Computed values

| crystal | space group | method | spin-splitting energy ΔE (VB) [meV] | spin splitting of the conduction band [meV] | CB spin-splitting coefficient α [eV Å] |
|---|---|---|---|---|---|
| SnTaNbO6 | #8 | r2SCAN+SOC | 16 | 0.00 | 0.14 |